NbW3S8, two-dimensional (2D) nanosheet, uniaxial strain ε_xx = -2.4%, x ∥ shortest lattice vector / GGA-PBEsol / transverse strain in the plane 0.507 %
ZrSnSSe3, two-dimensional (2D) nanosheet, uniaxial strain ε_xx = +3.6%, x ∥ shortest lattice vector / GGA-PBE / transverse strain in the plane -1.512 %
Sn2ZrPtS4Se4, two-dimensional (2D) nanosheet, in-plane uniaxial ε = +0.75%, ⊥ shortest lattice translation / r2SCAN meta-GGA / transverse strain in the plane -0.219 %
ZrSnS4, two-dimensional (2D) nanosheet, in-plane uniaxial ε = +3%, ⊥ shortest lattice translation / GGA-PBEsol / transverse strain in the plane -0.485 %
VSnS2Se2, sheet, +0.75% uniaxial strain in its plane, at right angles to a shortest lattice vector / GGA-PBE / transverse strain in the plane -0.174 %
Nb2SnMoS8, two-dimensional (2D) nanosheet, uniaxial strain ε_xx = +0.8%, x ∥ shortest lattice vector / GGA-PBE / transverse strain in the plane -0.299 %
HfZrSn2Se8, sheet, +1.2% uniaxial strain in its plane, at right angles to a shortest lattice vector / GGA-PBEsol / transverse strain in the plane -0.218 %
TiMoTe4, sheet, +2% uniaxial strain along a shortest lattice vector / GGA-PBEsol / transverse strain in the plane 0.081 %
SnGeSeTe, two-dimensional (2D) nanosheet, uniaxial strain ε_xx = +2%, x ∥ shortest lattice vector / rev-vdW-DF2 / transverse strain in the plane -1.568 %
TaMoS4, two-dimensional (2D) nanosheet, in-plane uniaxial ε = -0.5%, ⊥ shortest lattice translation / GGA-PBEsol / transverse strain in the plane 0.134 %
HfSnSe4, sheet, -1% uniaxial strain along a shortest lattice vector / GGA-PBE / transverse strain in the plane 0.236 %
HfVS4, two-dimensional (2D) nanosheet, in-plane uniaxial ε = -0.8%, ⊥ shortest lattice translation / GGA-PBE / transverse strain in the plane 0.146 %
ordered SnS0.5Se0.5, two-dimensional (2D) nanosheet, in-plane uniaxial ε = +1.6%, ⊥ shortest lattice translation / GGA-PBE / transverse strain in the plane -0.615 %
Hf2ZrS2Se4, two-dimensional (2D) nanosheet, in-plane uniaxial ε = +2.25%, ⊥ shortest lattice translation / r2SCAN meta-GGA / transverse strain in the plane -0.443 %
ScTeCl, two-dimensional (2D) nanosheet, in-plane uniaxial ε = +2.4%, ⊥ shortest lattice translation / DFT-LDA / transverse strain in the plane -0.816 %
SnGeSb4Te8, two-dimensional (2D) nanosheet, uniaxial strain ε_xx = +1%, x ∥ shortest lattice vector / GGA-PBE / transverse strain in the plane -0.229 %
TiSnSSe3, two-dimensional (2D) nanosheet, uniaxial strain ε_xx = +2%, x ∥ shortest lattice vector / r2SCAN meta-GGA / transverse strain in the plane -0.593 %
W2S3Se, sheet, +1% uniaxial strain along a shortest lattice vector / GGA-PBE / transverse strain in the plane -0.212 %
WReS3Se, two-dimensional (2D) nanosheet, in-plane uniaxial ε = +1.5%, ⊥ shortest lattice translation / GGA-PBE / transverse strain in the plane -0.408 %
ordered NbSe0.5Te1.5, two-dimensional (2D) nanosheet, uniaxial strain ε_xx = +1.6%, x ∥ shortest lattice vector / GGA-PBEsol / transverse strain in the plane -0.413 %
W2MoS3Se3, two-dimensional (2D) nanosheet, in-plane uniaxial ε = -1.2%, ⊥ shortest lattice translation / GGA-PBEsol / transverse strain in the plane 0.242 %
VSnSe4, sheet, +1% uniaxial strain along a shortest lattice vector / GGA-PBEsol / transverse strain in the plane -0.103 %
BiSb5Te9, sheet, +1% uniaxial strain in its plane, at right angles to a shortest lattice vector / GGA-PBE / transverse strain in the plane -0.231 %
NiSBr, two-dimensional (2D) nanosheet, uniaxial strain ε_xx = +6%, x ∥ shortest lattice vector / DFT-LDA / transverse strain in the plane -1.879 %
HfSnSe2S2, sheet, -0.8% uniaxial strain in its plane, at right angles to a shortest lattice vector / GGA-PBE / transverse strain in the plane 0.185 %
ordered Hf0.5Zr0.5S2, two-dimensional (2D) nanosheet, uniaxial strain ε_xx = +0.8%, x ∥ shortest lattice vector / GGA-PBEsol / transverse strain in the plane -0.152 %
SnS, sheet, +3.2% uniaxial strain along a shortest lattice vector / GGA-PBEsol / transverse strain in the plane -2.165 %
ordered W0.25Mo0.75S2, two-dimensional (2D) nanosheet, uniaxial strain ε_xx = +1.5%, x ∥ shortest lattice vector / r2SCAN meta-GGA / transverse strain in the plane -0.381 %
ordered MoSe0.5S1.5, two-dimensional (2D) nanosheet, uniaxial strain ε_xx = +2.4%, x ∥ shortest lattice vector / GGA-PBEsol / transverse strain in the plane -0.569 %
NbW2S5Se, two-dimensional (2D) nanosheet, uniaxial strain ε_xx = -3%, x ∥ shortest lattice vector / GGA-PBE / transverse strain in the plane 0.667 %
ReMoS4, two-dimensional (2D) nanosheet, in-plane uniaxial ε = -0.8%, ⊥ shortest lattice translation / GGA-PBEsol / transverse strain in the plane 0.136 %
In2GaSe2S, two-dimensional (2D) nanosheet, uniaxial strain ε_xx = -0.75%, x ∥ shortest lattice vector / GGA-PBEsol / transverse strain in the plane 0.207 %